Li$_{3}$La$_{8}$Mn$_{2}$Sb$_{3}$O$_{24}$ (space group P$\bar{1}$)
functional: r²SCAN+U
atomic volume: 12.7 Å³/atom

Mn$_{3}$FeSi$_{6}$ (space group Pcc2)
functional: DFT (r2SCAN)
atomic volume: 12.4 Å³/atom

PtSnO3(CO3) (space group P1)
functional: r²SCAN+rVV10
calculated direct band gap: 0.43 eV

Cr$_{7}$Ge (space group C2/m)
functional: DFT (r2SCAN)
atomic volume: 13.4 Å³/atom

Sc2Co3Ni5 (space group R3m)
functional: DFT (r2SCAN)
formation enthalpy: -0.24 eV per atom

BeB$_{2}$O$_{4}$ (11$\bar{2}$0) surface (space group R$\bar{3}$)
functional: DFT (r2SCAN)
surface energy per unit area: 1.33 J m⁻²

ScNi$_{4}$Be$_{8}$ (space group I4/mmm)
functional: DFT (r2SCAN)
formation enthalpy: -0.34 eV per atom

LaAgMgSe3 (space group Pc)
functional: DFT (r2SCAN)
volumetric mass density: 5.54 g/cm^3
formation energy with respect to competing phases: 38 meV per atom
cohesive energy (E$_{coh}$): 4.16 eV per atom
electronic density of states at the Fermi level N(E$_{F}$): 0.04 per eV per atom

Sb (space group R$\bar{3}$m)
functional: r²SCAN+D4
volumetric mass density: 6.11 g/cm^3
formation energy with respect to competing phases: 36 meV per atom
electronic density of states at the Fermi level N(E$_{F}$): 0.14 per eV per atom
measured: Sb (trigonal, R-3m): density 6.62 g/cm³ (293 K)

NaSr$_{3}$Nb$_{6}$W$_{3}$Te$_{3}$O$_{36}$ (space group P$\bar{3}$m1)
functional: DFT (r2SCAN)
modulus of rigidity (G): 82.8 GPa
modulus of elasticity in tension: 186 GPa

VWCu$_{2}$ (space group Ibam)
functional: DFT (r2SCAN)
net magnetization: 0.00 μ_B/atom

Ti$_{15}$VO$_{24}$ (space group P1)
functional: r²SCAN+U
volumetric mass density: 4.44 g/cm^3
formation energy with respect to competing phases: 9 meV per atom

NaLiTe (space group P4/nmm)
functional: DFT (r2SCAN)
net magnetization: 0.00 μ_B/atom

Ag$_{4}$MnO$_{3}$S (space group P1)
functional: r²SCAN+rVV10
remark: the magnetic order is undecided
maximum magnetic moment on an individual atom: 4.22 Bohr magnetons
spontaneous magnetization: 0.00 T
abs(P(E$_{F}$)): 0.00 %
energy of the lowest non-ferromagnetic order relative to the ferromagnetic state: -32 meV per magnetic atom

PbBr$_{2}$ (space group Fm$\bar{3}$m)
functional: DFT (r2SCAN)
volumetric mass density: 6.09 g/cm^3
formation energy with respect to competing phases: 40 meV per atom
cohesive energy (E$_{coh}$): 2.86 eV per atom
measured: PbBr2 (Pnma): density 6.66 g/cm³ (given as specific gravity), cohesive energy 2.42 eV per atom (heats of formation)

CaBiO(PO$_{4}$) (space group P2$_{1}$/c)
functional: hybrid DFT (HSE06)
calculated bandgap: 4.30 eV